HSE06 hybrid DFT predicts that the (010) surface of YInSe3 (#11) (6.2 Å film) has an average nearest-neighbor distance of 2.616 Å, an extent of the slab's atomic coordinates along the surface normal of 4.733 Å and a separation of the closest pair of atoms of 2.445 Å.